Relaxed structures from a DFT study of Cr on Nb's site at the 1/2⟨111⟩ screw dislocation in Nb (Im-3m)

They can include metastable forms and reference structures, such as a clean host or a free molecule. Learned potentials proposed many of the starting structures, and made any amorphous part.

The defect in the perfect supercell (CrNb215), relaxed in PBEsol with the first 36 atoms held:
216
Lattice="21.3781 0 -0.9448 12.0252 20.8283 0 0 0 8.5031" pbc="T T T"
Nb 8.017 9.257 0
Nb 12.025 11.571 0
Nb 24.05 13.886 0
Nb 20.042 16.2 0
Nb 10.689 9.257 0.945
Nb 6.681 11.571 0.945
Nb 18.706 13.886 0.945
Nb 22.714 16.2 0.945
Nb 9.353 6.943 1.89
Nb 9.353 11.571 1.89
Nb 21.378 13.886 1.89
Nb 21.378 18.514 1.89
Nb 8.017 9.257 2.834
Nb 12.025 11.571 2.834
Nb 24.05 13.886 2.834
Nb 20.042 16.2 2.834
Nb 10.689 9.257 3.779
Nb 6.681 11.571 3.779
Nb 18.706 13.886 3.779
Nb 22.714 16.2 3.779
Nb 9.353 6.943 4.724
Nb 9.353 11.571 4.724
Nb 21.378 13.886 4.724
Nb 21.378 18.514 4.724
Nb 8.017 9.257 5.669
Nb 12.025 11.571 5.669
Nb 24.05 13.886 5.669
Nb 20.042 16.2 5.669
Nb 10.689 9.257 6.614
Nb 6.681 11.571 6.614
Nb 18.706 13.886 6.614
Nb 22.714 16.2 6.614
Nb 9.353 6.943 7.558
Nb 9.353 11.571 7.558
Nb 21.378 13.886 7.558
Nb 21.378 18.514 7.558
Nb 21.34 0.066 -0.922
Nb 8.014 0.001 0.001
Nb 16.048 0.009 0.002
Nb 3.988 2.314 0.007
Nb 12.031 2.314 -0.002
Cr 20.041 2.313 0.001
Nb 8.013 4.628 0.002
Nb 16.048 4.621 0.001
Nb 24.035 4.619 -0.001
Nb 12.03 6.939 0.001
Nb 20.042 6.927 0
Nb 16.037 9.252 0.003
Nb 24.047 9.251 -0.004
Nb 20.043 11.566 0.001
Nb 8.018 13.889 0.002
Nb 16.033 13.886 -0.001
Nb 12.026 16.21 -0.004
Nb 28.063 16.206 0.004
Nb 16.025 18.519 -0.004
Nb 24.055 18.517 0.001
Nb 32.068 18.531 0
Nb 2.658 0.008 0.945
Nb 10.693 0 0.944
Nb 18.744 0.069 0.922
Nb 6.676 2.314 0.947
Nb 14.717 2.315 0.939
Nb 22.638 2.313 0.922
Nb 10.693 4.628 0.944
Nb 18.744 4.563 0.922
Nb 6.676 6.939 0.944
Nb 14.707 6.938 0.949
Nb 22.705 6.925 0.937
Nb 18.705 9.248 0.949
Nb 14.698 11.572 0.946
Nb 22.713 11.568 0.943
Nb 10.689 13.891 0.944
Nb 26.723 13.886 0.946
Nb 14.694 16.206 0.942
Nb 30.73 16.21 0.949
Nb 18.701 18.518 0.944
Nb 26.732 18.519 0.95
Nb 5.337 0.006 1.892
Nb 13.372 0.005 1.888
Nb 21.367 0.018 1.881
Nb 9.355 2.315 1.89
Nb 17.39 2.315 1.884
Nb 5.337 4.623 1.892
Nb 13.373 4.623 1.889
Nb 21.367 4.611 1.88
Nb 17.378 6.931 1.887
Nb 25.377 6.934 1.887
Nb 21.376 9.245 1.887
Nb 5.341 9.253 1.888
Nb 13.364 9.255 1.89
Nb 17.37 11.569 1.891
Nb 25.385 11.569 1.888
Nb 13.359 13.889 1.888
Nb 17.366 16.204 1.888
Nb 25.389 16.202 1.891
Nb 13.352 18.532 1.882
Nb 29.404 18.529 1.888
Nb 8.016 0.001 2.835
Nb 16.053 0.007 2.832
Nb 3.994 2.314 2.831
Nb 12.03 2.314 2.833
Nb 20.042 2.315 2.77
Nb 8.016 4.628 2.835
Nb 16.054 4.623 2.831
Nb 24.036 4.614 2.831
Nb 12.03 6.941 2.835
Nb 20.038 6.923 2.831
Nb 16.036 9.253 2.838
Nb 24.048 9.252 2.831
Nb 20.041 11.567 2.835
Nb 8.017 13.889 2.836
Nb 16.032 13.888 2.834
Nb 12.023 16.213 2.832
Nb 28.062 16.205 2.839
Nb 16.024 18.522 2.833
Nb 24.055 18.516 2.834
Nb 32.062 18.535 2.832
Nb 2.658 0.014 3.775
Nb 10.692 0 3.778
Nb 18.715 0.017 3.784
Nb 6.677 2.315 3.782
Nb 14.704 2.314 3.782
Nb 22.696 2.314 3.781
Nb 10.693 4.628 3.778
Nb 18.715 4.614 3.782
Nb 6.677 6.939 3.778
Nb 14.704 6.938 3.78
Nb 22.71 6.935 3.778
Nb 18.707 9.251 3.779
Nb 14.698 11.571 3.78
Nb 22.713 11.567 3.777
Nb 10.688 13.89 3.779
Nb 26.723 13.887 3.78
Nb 14.694 16.204 3.777
Nb 30.732 16.208 3.779
Nb 18.702 18.518 3.779
Nb 26.729 18.519 3.781
Nb 5.339 0.003 4.724
Nb 13.367 0.003 4.725
Nb 21.369 0.016 4.721
Nb 9.353 2.314 4.724
Nb 17.388 2.315 4.722
Nb 5.339 4.626 4.724
Nb 13.367 4.626 4.724
Nb 21.369 4.613 4.72
Nb 17.374 6.937 4.724
Nb 25.381 6.938 4.722
Nb 21.378 9.249 4.724
Nb 5.342 9.254 4.721
Nb 13.364 9.254 4.727
Nb 17.372 11.568 4.726
Nb 25.386 11.57 4.723
Nb 13.359 13.889 4.722
Nb 17.367 16.203 4.722
Nb 25.389 16.203 4.727
Nb 13.357 18.52 4.724
Nb 29.4 18.521 4.725
Nb 8.014 0.001 5.67
Nb 16.048 0.014 5.673
Nb 4.001 2.315 5.666
Nb 12.029 2.314 5.667
Nb 20.041 2.314 5.733
Nb 8.013 4.629 5.67
Nb 16.049 4.615 5.673
Nb 24.03 4.622 5.672
Nb 12.029 6.939 5.67
Nb 20.047 6.922 5.672
Nb 16.037 9.253 5.671
Nb 24.048 9.252 5.665
Nb 20.044 11.567 5.669
Nb 8.018 13.89 5.671
Nb 16.033 13.886 5.668
Nb 12.024 16.207 5.669
Nb 28.062 16.205 5.672
Nb 16.027 18.519 5.668
Nb 24.054 18.517 5.67
Nb 32.072 18.535 5.672
Nb 2.653 0.006 6.616
Nb 10.69 0.001 6.614
Nb 18.717 0.018 6.622
Nb 6.676 2.315 6.616
Nb 14.712 2.315 6.618
Nb 22.694 2.313 6.619
Nb 10.69 4.628 6.614
Nb 18.717 4.611 6.622
Nb 6.676 6.941 6.614
Nb 14.708 6.935 6.616
Nb 22.706 6.928 6.615
Nb 18.708 9.245 6.616
Nb 14.699 11.569 6.614
Nb 22.714 11.568 6.613
Nb 10.69 13.89 6.614
Nb 26.725 13.888 6.615
Nb 14.695 16.204 6.61
Nb 30.733 16.212 6.617
Nb 18.701 18.516 6.614
Nb 26.732 18.522 6.616
Nb 5.333 0.005 7.56
Nb 13.369 0.006 7.556
Nb 9.351 2.315 7.558
Nb 17.445 2.315 7.582
Nb 5.333 4.624 7.56
Nb 13.369 4.623 7.556
Nb 21.339 4.559 7.581
Nb 17.38 6.926 7.566
Nb 25.378 6.938 7.554
Nb 21.379 9.247 7.555
Nb 5.342 9.255 7.557
Nb 13.364 9.253 7.56
Nb 17.372 11.568 7.56
Nb 25.386 11.57 7.557
Nb 13.361 13.888 7.557
Nb 17.367 16.202 7.558
Nb 25.39 16.204 7.561
Nb 13.353 18.528 7.561
Nb 29.405 18.532 7.566
